Calculated properties

ordered TaPtIn0.5Ga0.5 (space group No. 115) | r²SCAN | average volume per atom 19 Å3/atom
Li2PtAl3O6 (space group R-3m) | GGA-PBEsol | average volume per atom 9 Å3/atom
TaMg2Cu3O6 (space group No. 12) | r2SCAN+U | average volume per atom 12 Å3/atom
ZnCu2Y (space group No. 194) | r²SCAN | average volume per atom 17 Å3/atom
TcMoTaHf (space group No. 216) | r²SCAN | average volume per atom 17 Å3/atom
PaErRa2O6 (space group No. 12) | r2SCAN+rVV10 | average volume per atom 17 Å3/atom
SnBi2AgTlSe5 (space group No. 160) | r2SCAN+rVV10 | average volume per atom 27 Å3/atom
Ti2CSe (space group P63/mmc) | r²SCAN | average volume per atom 13 Å3/atom